Calculated properties

With r²SCAN+U, we obtain for AlFeCa<sub>3</sub>Si<sub>3</sub>O<sub>12</sub> (space group Ia-3) an elastic constant C<sub>11</sub> of 303 GPa, an elastic constant C<sub>12</sub> of 92.5 GPa and an elastic constant C<sub>44</sub> of 92.6 GPa.